First-principles data

Crystal & Method & Remark & Formation energy [eV/atom] \\
\hline
amorphous Se$_{83}$Sb$_{17}$ & r2SCAN+D3 & a learned potential made the glass; the network and its density may be an artifact of the potential & -0.018 \\
amorphous Se$_{81}$As$_{10}$Sb$_{9}$ & r2SCAN+D3 & a learned potential made the glass; the network and its density may be an artifact of the potential & 0.002 \\
amorphous Si11Sb9S80 & r2SCAN+D3 & a learned potential made the glass; the network and its density may be an artifact of the potential & -0.229 \\
amorphous Te$_{85}$As$_{15}$ & r2SCAN+rVV10 & - & 0.115 \\
amorphous Se$_{76}$Sb$_{24}$ & r2SCAN+D3 & a learned potential made the glass; the network and its density may be an artifact of the potential & -0.065 \\
amorphous Se$_{58}$Te$_{37}$Ge$_{5}$ & r2SCAN+rVV10 & - & 0.053 \\
amorphous Se$_{64}$Te$_{28}$As$_{8}$ & r2SCAN+rVV10 & - & 0.061 \\
amorphous Sb15Se74.8S10.2 & r2SCAN+D3 & a learned potential made the glass; the network and its density may be an artifact of the potential & -0.001 \\